Simulation summary

With PBEsol, we obtain for RbErTe2 (#166) (cell parameters taken from KErTe2) an average nearest-neighbour interatomic distance of 3.154 Å and an avg. NN distance at the Rb site (6 neighbors) of 3.504 Å.

Calculations on ordered ZrSi0.5Ge0.5O4 (#119) ((110)-plane biaxial strain: +2%, cell clamped out of plane) with GW (G0W0@HSE06) yield a theoretical electronic band gap of 6.96 eV.

Calculations on CoTaO3 (R-3) with BLYP (remark: doubtful: it includes the strain energy of another functional's geometry) yield a ΔEf of -2.05 eV per atom.

Calculations on Fr2Mn2BrCl5 (Amm2) (+2.4% uniaxial strain along [100]) with HSE06 (remark: not the ground state) yield a mean atomic volume of 32.5 A^3/atom.